DFT results

formula & case & method & remark & result \\
\hline
TiO$_2$ anatase & (001) film clamped to the lattice of LaNiO3, space group I41/amd, the ideal anatase cell's axes a ≤ b & PBEsol on r2SCAN+rVV10 geometries & not checked against measurements & mean Born effective charge of Ti along a 6.54 e; mean Born effective charge of Ti along b 6.54 e; mean Born effective charge of Ti along c 5.80 e; mean Born effective charge of O along a -3.27 e; mean Born effective charge of O along b -3.27 e; mean Born effective charge of O along c -2.90 e \\
SrTiO$_3$ (perovskite, 4 f.u. cell, 1 La in place of Sr, 1 Al in place of Ti) & lowest-energy ordering found, film strained +3% biaxially in the (001) plane, symmetry P1, pseudocubic axes chosen so that a ≤ b & PBEsol on r2SCAN+rVV10 geometries & not checked against measurements; for one orientation of the dopants & mean Born effective charge of Ti along a 5.90 e; mean Born effective charge of Ti along b 5.84 e; mean Born effective charge of Ti along c 6.58 e; mean Born effective charge of Al along a 3.94 e; mean Born effective charge of Al along b 3.90 e; mean Born effective charge of Al along c 3.97 e \\
CaTiO$_3$ (perovskite, 8 f.u. cell, 2 Sn in place of Ti) & one special quasirandom structure, stress-free, space group P21, pseudo-cubic axes ordered a ≤ b ≤ c & PBEsol on r2SCAN+rVV10 geometries & not checked against measurements & mean Born effective charge of Ti along a 6.72 e; mean Born effective charge of Ti along b 6.45 e; mean Born effective charge of Ti along c 6.31 e; mean Born effective charge of O along a -2.83 e; mean Born effective charge of O along b -2.86 e; mean Born effective charge of O along c -2.82 e \\
anatase TiO2 with 1 Ca for Ti and 2 Ta for Ti in 8 formula units & lowest arrangement found, stress-free, space group P1, the ideal anatase cell's axes a ≤ b & PBEsol on r2SCAN+rVV10 geometries & not checked against measurements & mean Born effective charge of Ti along a 6.04 e; mean Born effective charge of Ti along b 6.01 e; mean Born effective charge of Ti along c 5.25 e; mean Born effective charge of Ta along a 7.88 e; mean Born effective charge of Ta along b 7.28 e; mean Born effective charge of Ta along c 6.57 e \\
BaTiO$_3$ (perovskite, 8 f.u. cell, 1 Mg in place of Ba) & equilibrium P4mm lattice, pseudocubic axes a, b, c from shortest to longest & PBEsol on r2SCAN+rVV10 geometries & not checked against measurements & mean Born effective charge of Ti along a 6.65 e; mean Born effective charge of Ti along b 6.65 e; mean Born effective charge of Ti along c 5.06 e; mean Born effective charge of O along a -3.10 e; mean Born effective charge of O along b -3.10 e; mean Born effective charge of O along c -2.62 e \\
rutile TiO$_2$ codoped with 1 Al_Ti and 1 P_Ti per 8 f.u. & energetically most favorable arrangement found, stress-free (P1), referred to the ideal rutile cell with a ≤ b & PBEsol on r2SCAN+rVV10 geometries & not checked against measurements & mean Born effective charge of Ti along a 5.05 e; mean Born effective charge of Ti along b 5.39 e; mean Born effective charge of Ti along c 6.67 e; mean Born effective charge of P along a 4.44 e; mean Born effective charge of P along b 4.16 e; mean Born effective charge of P along c 4.44 e \\
rutile TiO$_2$ codoped with 1 Al_Ti and 1 Ta_Ti per 8 f.u. & lowest-energy arrangement considered, 0% biaxial epitaxial strain, (001) film, space group Cm, No. 8, ideal rutile axes ordered a ≤ b & PBEsol on r2SCAN+rVV10 geometries & not checked against measurements & mean Born effective charge of Ti along a 5.95 e; mean Born effective charge of Ti along b 5.95 e; mean Born effective charge of Ti along c 6.94 e; mean Born effective charge of Al along a 3.60 e; mean Born effective charge of Al along b 3.60 e; mean Born effective charge of Al along c 4.21 e \\
(Mg, Ta) co-doped anatase TiO$_2$ (1 Mg_Ti + 2 Ta_Ti in 16 f.u.) & lowest-energy config. found, stress = 0, SG P$\bar{4}$m2, ideal anatase axes, a ≤ b & PBEsol on r2SCAN+rVV10 geometries & not checked against measurements & mean Born effective charge of Ti along a 6.54 e; mean Born effective charge of Ti along b 6.54 e; mean Born effective charge of Ti along c 5.46 e; mean Born effective charge of Mg along a 2.37 e; mean Born effective charge of Mg along b 2.37 e; mean Born effective charge of Mg along c 2.51 e \\
TiO$_2$ anatase & (101)-oriented film under +1% biaxial strain, space group C2/m, axes of the ideal anatase cell & PBEsol on r2SCAN+rVV10 geometries & not checked against measurements & mean Born effective charge of Ti along a 6.65 e; mean Born effective charge of Ti along b 6.43 e; mean Born effective charge of Ti along c 5.73 e; mean Born effective charge of O along a -3.32 e; mean Born effective charge of O along b -3.21 e; mean Born effective charge of O along c -2.87 e \\
anatase TiO$_2$ supercell of 8 formula units with 1 Ti replaced by Er and 1 H added interstitially & lowest-energy arrangement identified, unstressed, Cm, a ≤ b in the ideal anatase setting & PBEsol on r2SCAN+rVV10 geometries & not checked against measurements & mean Born effective charge of Ti along a 6.06 e; mean Born effective charge of Ti along b 6.29 e; mean Born effective charge of Ti along c 5.46 e; mean Born effective charge of Er along a 3.74 e; mean Born effective charge of Er along b 4.23 e; mean Born effective charge of Er along c 4.20 e \\
rutile TiO$_2$–SnO$_2$ with (110) superlattice ordering & (m, n) = (2, 1) cation layers, stress σ = 0, SG P2/m, ideal rutile basis, a ≤ b & PBEsol on r2SCAN+rVV10 geometries & not checked against measurements; the rutile cell can't hold a distortion that may lower it & mean Born effective charge of Ti along a 5.25 e; mean Born effective charge of Ti along b 5.10 e; mean Born effective charge of Ti along c 7.32 e; mean Born effective charge of Sn along a 4.83 e; mean Born effective charge of Sn along b 4.90 e; mean Born effective charge of Sn along c 4.36 e \\
rutile-type TiO$_2$ with 2 substitutional Y on the Ti sublattice and 1 vacancy on the O sublattice per 8-formula-unit cell & lowest-energy configuration found, (110) film under 0% biaxial strain, space group Imm2, ideal rutile axes with a ≤ b & PBEsol on r2SCAN+rVV10 geometries & not checked against measurements; for one orientation of the dopants & mean Born effective charge of Ti along a 5.16 e; mean Born effective charge of Ti along b 5.16 e; mean Born effective charge of Ti along c 5.91 e; mean Born effective charge of Y along a 4.06 e; mean Born effective charge of Y along b 4.06 e; mean Born effective charge of Y along c 4.74 e \\
SrTiO$_3$ (perovskite, 8 f.u. cell, 3 Y in place of Sr, 3 Al in place of Ti) & one special quasirandom structure, stress-free, space group P1, pseudo-cubic axes ordered a ≤ b ≤ c & PBEsol on r2SCAN+rVV10 geometries & not checked against measurements & mean Born effective charge of Ti along a 6.41 e; mean Born effective charge of Ti along b 6.44 e; mean Born effective charge of Ti along c 5.83 e; mean Born effective charge of Al along a 3.27 e; mean Born effective charge of Al along b 3.20 e; mean Born effective charge of Al along c 3.93 e \\
rutile-type TiO$_2$ with 2 substitutional Y on the Ti sublattice and 1 vacancy on the O sublattice per 8-formula-unit cell & lowest-energy configuration found, (110) film epitaxially strained to IrO$_2$, space group Cm, axes of the ideal rutile cell with a ≤ b & PBEsol on r2SCAN+rVV10 geometries & not checked against measurements; the rutile cell is partly reconstructed; for one orientation of the dopants & mean Born effective charge of Ti along a 4.88 e; mean Born effective charge of Ti along b 5.28 e; mean Born effective charge of Ti along c 5.87 e; mean Born effective charge of Y along a 3.75 e; mean Born effective charge of Y along b 4.07 e; mean Born effective charge of Y along c 4.40 e \\
rutile-type TiO$_2$ with 1 substitutional Ca on the Ti sublattice and 1 vacancy on the O sublattice per 16-formula-unit cell & lowest arrangement found, stress-free, space group Fmm2, the ideal rutile cell's axes a ≤ b & PBEsol on r2SCAN+rVV10 geometries & not checked against measurements; the rutile cell can't hold a distortion that may lower it & mean Born effective charge of Ti along a 5.69 e; mean Born effective charge of Ti along b 5.69 e; mean Born effective charge of Ti along c 6.99 e; mean Born effective charge of Ca along a 2.53 e; mean Born effective charge of Ca along b 2.53 e; mean Born effective charge of Ca along c 2.96 e \\
Zr-doped rutile TiO$_2$ (1 Zr replacing Ti in 8 formula units) & (001)-oriented film under -2% epitaxial strain, C2/m symmetry, axes of the ideal rutile cell, a ≤ b & PBEsol on r2SCAN+rVV10 geometries & not checked against measurements & mean Born effective charge of Ti along a 6.27 e; mean Born effective charge of Ti along b 6.27 e; mean Born effective charge of Ti along c 7.35 e; mean Born effective charge of Zr along a 6.17 e; mean Born effective charge of Zr along b 6.17 e; mean Born effective charge of Zr along c 7.07 e \\
8-formula-unit anatase TiO$_2$ supercell with 1 Ge substituted for Ti & space group P$\bar{4}$2m, zero stress, ideal anatase axes with a ≤ b & PBEsol on r2SCAN+rVV10 geometries & not checked against measurements & mean Born effective charge of Ti along a 6.31 e; mean Born effective charge of Ti along b 6.31 e; mean Born effective charge of Ti along c 5.59 e; mean Born effective charge of Ge along a 4.97 e; mean Born effective charge of Ge along b 4.97 e; mean Born effective charge of Ge along c 4.66 e \\
anatase TiO2 with 1 N for O and 1 F for O in 8 formula units & lowest arrangement found, stress-free, space group Cmm2, the ideal anatase cell's axes a ≤ b & PBEsol on r2SCAN+rVV10 geometries & not checked against measurements & mean Born effective charge of Ti along a 6.41 e; mean Born effective charge of Ti along b 6.22 e; mean Born effective charge of Ti along c 5.61 e; mean Born effective charge of O along a -3.54 e; mean Born effective charge of O along b -2.88 e; mean Born effective charge of O along c -2.84 e \\
rutile TiO$_2$–ZrO$_2$ with (001) superlattice ordering & 5 and 1 cation planes in turn, stress-free, space group Cmcm, the ideal rutile cell's axes a ≤ b & PBEsol on r2SCAN+rVV10 geometries & not checked against measurements; the rutile cell can't hold a distortion that may lower it & mean Born effective charge of Ti along a 5.99 e; mean Born effective charge of Ti along b 5.99 e; mean Born effective charge of Ti along c 7.22 e; mean Born effective charge of Zr along a 5.91 e; mean Born effective charge of Zr along b 5.91 e; mean Born effective charge of Zr along c 7.48 e \\
a (100) superlattice of rutile TiO2 and SnO2 & 1 and 3 cation planes in turn, stress-free, space group P2, the ideal rutile cell's axes & PBEsol on r2SCAN+rVV10 geometries & not checked against measurements & mean Born effective charge of Ti along a 4.42 e; mean Born effective charge of Ti along b 5.05 e; mean Born effective charge of Ti along c 6.37 e; mean Born effective charge of Sn along a 4.53 e; mean Born effective charge of Sn along b 4.41 e; mean Born effective charge of Sn along c 4.47 e \\
BaTiO$_3$ (perovskite, 8 f.u. cell, 7 Hf in place of Ti) & one quasi-random cell, stress-free, space group Pm-3m, pseudocubic axes a ≤ b ≤ c & PBEsol on r2SCAN+rVV10 geometries & not checked against measurements & mean Born effective charge of Ti along a 6.23 e; mean Born effective charge of Ti along b 6.23 e; mean Born effective charge of Ti along c 6.23 e; mean Born effective charge of O along a -2.93 e; mean Born effective charge of O along b -2.93 e; mean Born effective charge of O along c -2.93 e \\
anatase TiO$_2$ supercell of 8 formula units with 1 Ti replaced by Dy and 1 H added interstitially & most stable arrangement identified, P1 cell fully relaxed at 0 GPa, ideal anatase axis convention with a ≤ b & PBEsol on r2SCAN+rVV10 geometries & not checked against measurements & mean Born effective charge of Ti along a 6.01 e; mean Born effective charge of Ti along b 6.26 e; mean Born effective charge of Ti along c 5.44 e; mean Born effective charge of Dy along a 3.73 e; mean Born effective charge of Dy along b 4.22 e; mean Born effective charge of Dy along c 4.25 e \\
Zn-doped anatase TiO$_2$ with 1 Zn substituting for Ti and 1 oxygen vacancy per 8 formula units & lowest-energy arrangement identified, unstressed, Cm, a ≤ b in the ideal anatase setting & PBEsol on r2SCAN+rVV10 geometries & not checked against measurements & mean Born effective charge of Ti along a 6.35 e; mean Born effective charge of Ti along b 5.39 e; mean Born effective charge of Ti along c 5.51 e; mean Born effective charge of Zn along a 2.62 e; mean Born effective charge of Zn along b 1.82 e; mean Born effective charge of Zn along c 2.88 e \\
a (110) superlattice of rutile TiO2 and GeO2 & 1 and 3 cation planes in turn, stress-free, space group Pmmm, the ideal rutile cell's axes a ≤ b & PBEsol on r2SCAN+rVV10 geometries & not checked against measurements & mean Born effective charge of Ti along a 5.22 e; mean Born effective charge of Ti along b 5.22 e; mean Born effective charge of Ti along c 7.63 e; mean Born effective charge of Ge along a 4.37 e; mean Born effective charge of Ge along b 4.37 e; mean Born effective charge of Ge along c 4.44 e \\